{"compound": "breaking of the Si-O bond in a cluster model of SiO2, Si(OSiH3)2F-OSiH3, on reaction with H2F3⁻ in the aqueous phase", "system": "3 further explicit waters, etchant at 1 mol/L, associative path", "method": "ωB97M-V/SMD//B3LYP-D4", "remark": "this method missed its lab check", "electronic complexation energy (reactant complex minus separated reactants) [kJ/mol]": -39.7, "TS1 electronic energy relative to infinitely separated reactants (Si-F bond forming, H transferring) [kJ/mol]": -34.0, "electronic energy of the adduct intermediate relative to the separated reactants [kJ/mol]": -66.9, "ΔEel(TS2, Si–O cleavage + 2 H transfers) vs. separated reactants [kJ/mol]": -24.5, "Eel(product complex) − Eel(separated reactants) [kJ/mol]": -81.9}
{"compound": "bond-cleaving attack of F⁻ in water on the Zr–N bond of ZrF3-NHZr(OH)3 (a model cluster for an oxidized Zr nitride surface)", "system": "3 further explicit waters, etchant at 1 mol/L, a path on which the metal first binds the new group", "method": "ωB97M-V/SMD//B3LYP-D4", "remark": "this method missed its lab check; includes the metal's uptake of water; the metal may hold too few waters; forms with a further bridge, which can be much lower, were left out", "electronic complexation energy (reactant complex minus separated reactants) [kJ/mol]": -246.1, "electronic energy of the first transition state (Zr-F bond formation) relative to the separated reactants [kJ/mol]": -223.2, "electronic energy ΔE of the intact-bond intermediate with a new non-aqua ligand on the metal, measured from the isolated reactants [kJ/mol]": -294.0, "ΔE(TS2, Zr–N cleavage) relative to separated reactants [kJ/mol]": -221.4, "Eel(product complex) − Eel(separated reactants) [kJ/mol]": -316.0}
{"compound": "W–O bond cleavage in WO2(OH)-OWO2OH (a cluster model of WO3) by H2O2 in aqueous solution with the reagent's O–O bond left intact", "system": "3 further explicit waters, etchant at 1 mol/L, a path on which the metal first binds the new group", "method": "ωB97M-V/SMD//B3LYP-D4", "remark": "this method missed its lab check; includes the metal's uptake of water; the metal may hold too few waters; forms with a further bridge, which can be much lower, were left out", "electronic complexation energy (reactant complex minus separated reactants) [kJ/mol]": -106.5, "electronic energy of the first transition state (W-O bond formation) relative to the separated reactants [kJ/mol]": -71.1, "ΔE_elec of Int1 (incoming non-aqua ligand coordinated to the metal, bond not yet cleaved) relative to infinitely separated reactants [kJ/mol]": -98.5, "TS2 electronic energy (H transfer, vs. free reactants) [kJ/mol]": -42.8, "electronic energy of the second reaction intermediate referenced to the free reactants (before bond cleavage, metal bearing a new non-water ligand) [kJ/mol]": -62.0, "TS3 electronic energy (W-O bond breaks, vs. free reactants) [kJ/mol]": -32.4}
{"compound": "H3O⁺-assisted Si–O bond cleavage by HF in the low-k organosilicate cluster model Si(CH3)(OH)2-OSi(OH)3 in aqueous solution", "system": "3 further explicit waters, etchant at 1 mol/L, its parts already together, associative path", "method": "ωB97M-V/SMD//B3LYP-D4", "remark": "this method missed its lab check", "electronic complexation energy (reactant complex minus separated reactants) [kJ/mol]": -57.7, "electronic energy change from the isolated reactants to the first TS (silicon–fluorine bond formation and 2 hydrogen transfers) [kJ/mol]": -20.9, "Eel(INT1, adduct) − Eel(separated reactants) [kJ/mol]": -60.8, "TS2 electronic energy (H transfer, vs. free reactants) [kJ/mol]": -21.3, "electronic energy of the adduct intermediate IM2 with respect to the separated reactants [kJ/mol]": -27.0, "ΔEel of the H-transfer transition state TS3 vs. separated reactants [kJ/mol]": -23.7}
{"compound": "aqueous cleavage of the Si-N bond of Si(NHSiH3)2F-NHSiH3 (a cluster model of silicon nitride) by HO2⁻ (keeping its O-O bond)", "system": "3 further explicit waters, etchant at 1 mol/L, associative path", "method": "ωB97M-V/SMD//B3LYP-D4", "remark": "this method missed its lab check", "electronic complexation energy (reactant complex minus separated reactants) [kJ/mol]": -35.8, "electronic energy of the first transition state (Si-O bond formation) relative to the separated reactants [kJ/mol]": -28.6, "Eel(INT1, adduct) − Eel(separated reactants) [kJ/mol]": -95.7, "TS2 electronic energy (H transfer, vs. free reactants) [kJ/mol]": -41.1, "electronic energy of the adduct intermediate IM2 with respect to the separated reactants [kJ/mol]": -49.4, "TS3 electronic energy (Si-N bond breaks, vs. free reactants) [kJ/mol]": -36.1}
{"compound": "the aqueous cleavage of the Si-N bond of Si(NH2)3-NHCH3 (a cluster model of SiCN) by OH⁻", "system": "3 further explicit waters, etchant at 1 mol/L, associative path", "method": "ωB97M-V/SMD//B3LYP-D4", "remark": "this method missed its lab check", "electronic complexation energy (reactant complex minus separated reactants) [kJ/mol]": -40.4, "electronic energy of the first transition state (Si-O bond formation) relative to the separated reactants [kJ/mol]": 1.6, "Eel(INT1, adduct) − Eel(separated reactants) [kJ/mol]": -36.8, "TS2 electronic energy (H transfer, vs. free reactants) [kJ/mol]": -33.7, "electronic energy of the adduct intermediate IM2 with respect to the separated reactants [kJ/mol]": -58.9, "TS3 electronic energy (Si-N bond breaks, vs. free reactants) [kJ/mol]": -42.1}
{"compound": "aqueous oxidation of the Si-C bond of Si(OH)3-CH3 (a cluster model of a low-k organosilicate) by H2O2 with F⁻", "system": "3 further explicit waters, etchant at 1 mol/L, its parts already together, multistep oxidation", "method": "ωB97M-V/SMD//B3LYP-D4", "remark": "this method missed its lab check", "electronic complexation energy (reactant complex minus separated reactants) [kJ/mol]": -57.1, "TS1 electronic energy relative to infinitely separated reactants (Si-O bond forming, H transferring) [kJ/mol]": 22.3, "electronic energy of the adduct intermediate relative to the separated reactants [kJ/mol]": 10.2, "Eel(product complex) − Eel(separated reactants) [kJ/mol]": -386.9}
{"compound": "aqueous cleavage of the As-O bond of As(OH)2-OAs(OH)2 (a cluster model of the native oxide of a III-V compound of As) by HF", "system": "3 further explicit waters, etchant at 1 mol/L, direct path with no adduct", "method": "ωB97M-V/SMD//B3LYP-D4", "remark": "this method missed its lab check", "electronic complexation energy (reactant complex minus separated reactants) [kJ/mol]": -36.6, "electronic energy of the transition state relative to the separated reactants (As-F forms, As-O breaks and 4 H transfers) [kJ/mol]": 28.5, "Eel(product complex) − Eel(separated reactants) [kJ/mol]": -49.4}
{"compound": "H3O⁺-mediated Zr–O bond hydrolysis in Zr(OH)3–OZr(OH)3 (ZrO2 cluster model) in aqueous solution", "system": "3 further explicit waters, etchant at 1 mol/L, hydrolysis", "method": "ωB97M-V/SMD//B3LYP-D4", "remark": "this method missed its lab check; includes the metal's uptake of water; the metal may hold too few waters; forms with a further bridge, which can be much lower, were left out", "electronic complexation energy (reactant complex minus separated reactants) [kJ/mol]": -166.6, "electronic activation energy ΔE‡ for breaking the Zr–O bond, referenced to infinitely separated reactants [kJ/mol]": -115.2, "Eel(product complex) − Eel(separated reactants) [kJ/mol]": -142.0}
{"compound": "solution-phase oxidation by HO2⁻ of the Si–Ge linkage in Si(GeH3)2(OH)–GeH3 (a cluster mimicking SiGe, with water as solvent)", "system": "3 further explicit waters, etchant at 1 mol/L, multistep oxidation", "method": "ωB97M-V/SMD//B3LYP-D4", "remark": "this method missed its lab check", "electronic complexation energy (reactant complex minus separated reactants) [kJ/mol]": -74.5, "electronic energy of the first transition state (Si-O bond formation) relative to the separated reactants [kJ/mol]": -43.6, "electronic energy of the adduct intermediate relative to the separated reactants [kJ/mol]": -64.4, "electronic energy of the second transition state relative to the separated reactants (Ge-O forms, Si-Ge breaks, O-O breaks and H transfer) [kJ/mol]": -44.8, "Eel(product complex) − Eel(separated reactants) [kJ/mol]": -515.6}
{"compound": "aqueous-phase scission of the Si–Si bond in SiH3-SiH3 (a molecular model of silicon) by HCl", "system": "3 further explicit waters, etchant at 1 mol/L, its parts already together, direct path with no adduct", "method": "ωB97M-V/SMD//B3LYP-D4", "remark": "this method missed its lab check", "electronic complexation energy (reactant complex minus separated reactants) [kJ/mol]": -17.9, "electronic energy of the transition state relative to the separated reactants (Si-Cl forms, Si-Si breaks and H transfer) [kJ/mol]": 98.5}
{"compound": "Mo–O bond cleavage in MoO2(OH)-OMoO2OH (a cluster model of MoO3) by HF together with H3O⁺ in aqueous solution", "system": "3 further explicit waters, etchant at 1 mol/L, its parts already together, a path on which the metal first binds the new group", "method": "ωB97M-V/SMD//B3LYP-D4", "remark": "this method missed its lab check; includes the metal's uptake of water; the metal may hold too few waters; forms with a further bridge, which can be much lower, were left out", "electronic complexation energy (reactant complex minus separated reactants) [kJ/mol]": -43.9, "TS1 electronic energy relative to infinitely separated reactants (Mo-F bond forming, H transferring) [kJ/mol]": -45.8, "ΔE_elec of Int1 (incoming non-aqua ligand coordinated to the metal, bond not yet cleaved) relative to infinitely separated reactants [kJ/mol]": -82.7, "TS2 electronic energy (H transfer, vs. free reactants) [kJ/mol]": -69.9, "electronic energy of the second reaction intermediate referenced to the free reactants (before bond cleavage, metal bearing a new non-water ligand) [kJ/mol]": -74.0, "TS3 electronic energy (Mo-O bond breaks, vs. free reactants) [kJ/mol]": -51.0}